low-cristobalite SiO2(101) carrying 4.9 single (non-geminal) silanols per nm², reaction O-H* + Ru(EtCp)2 → O-Ru(EtCp)* + EtCpH (Ru(EtCp)2 = bis(ethylcyclopentadienyl)ruthenium) at a full inhibitor layer of (dimethylamino)trimethylsilane (bound by SiMe3(NMe2) + H* → SiC3H9* + C2H7N; 2.5 per nm²), less one molecule per cell,, 1.63 nm² supercell, gas pressure 10 Pa
functional: transition-state theory on ωB97M-V//r²SCAN+rVV10
remark: not checked against measurements; the separated products may be too high; with estimated vibrations
log10 of the first-order rate constant for desorption of the gaseous product in s⁻¹ at 250 °C: 10.6

non-crystalline Si3N4 with 4.3 surface NH2 and 4.3 surface NH per square nanometer, reaction [C4H10O3Si]H* + Ru(EtCp)2 → [C4H10O3Si]Ru(EtCp)* + EtCpH (Ru(EtCp)2 = bis(ethylcyclopentadienyl)ruthenium) at a full inhibitor layer of butyltrihydroxysilane (bound by Si(nBu)(OH)3 + NH2* → SiC4H11O3* + NH3; 3.4 per nm²), 1.16 nm² supercell, gas pressure 10 Pa
functional: transition-state theory on rev-vdW-DF2//r²SCAN+rVV10
remark: not checked against measurements; its edge-sharing tetrahedra may be unusually reactive; one patch of a glass that a learned potential made; the slab has a lower form; with estimated vibrations
log10 of the first-order rate constant for desorption of the gaseous product in s⁻¹ at 250 °C: 12.1